crystal & system & method & remark & onset of the O K-edge absorption (where the cross-section reaches 0.25 Mb) [eV] & centroid of the O K-edge absorption (over 528 to 548 eV) [eV] & peak energy of the O K-edge absorption (1st of 4 peaks) [eV] & peak energy of the O K-edge absorption (2nd of 4 peaks) [eV] & peak energy of the O K-edge absorption (3rd of 4 peaks) [eV] & peak energy of the O K-edge absorption (4th of 4 peaks) [eV] \\
\hline
a-InGaZnO$_4$ cooled at a rate of 270 × 10¹² K/s & O atom (neighbours Zn at 1.88 Å (which has 4 O), In at 2.15 Å (5 O), In at 2.21 Å (6 O), In at 2.49 Å (6 O)), defect-free, quenched sample 4, 1 eV broadening, energy scale calibrated to ZnO's measured peak & LAK with a full core hole on r²SCAN geometries & such values missed their lab check; a learned potential made the glass & 531.67 & 538.01 & 533.3 & 536.1 & 538.9 & 543.4 \\